r2SCAN+rVV10 gives initially clean beta-Si3N4(10-10) after adsorption of 6.8 × 10¹⁴ HBr molecules/cm² (in-plane supercell area: 1.32 nm2) (remark: a rebuilt layer, which a real surface needn't reach; from a provisional projection) an average H–N ICOHP of added H bonded to 1 N of -8.80 eV and a mean H-N bond order (ICOBI) for added H bonded to 1 N of 0.83.